Calculated properties

Task: estimate the r²SCAN result for Mn at the coincidence-site interface formed by Mo(110) and wurtzite-type AlN(000-1) with N termination (one solute atom per 0.84 nm², matched at 6:5 surface cells, rotated by 19.5°, AlN strained by 1.4% and -0.6%) (remark: not checked against measurements; an idealized interface, with no sites tried inside the AlN).
Answer: ΔE_seg^s, bulk Mo substitutional site → Mo fracture surface (negative if segregation is favored) -0.62 eV